DFT results

Q: What does B3LYP-D4/C-PCM with no outer waters give for aqueous [Cu(C6H5O2)(OH)]⁻ (linear, singlet, ligand bound by 1 phenolic O, protonated at phenolic O; ligand, in any protonation state: catecholate)?
A: The bond length from Cu to the ligand's phenolic O is 1.864 Å and the bond distance between copper and the hydroxyl oxygen is 1.848 Å.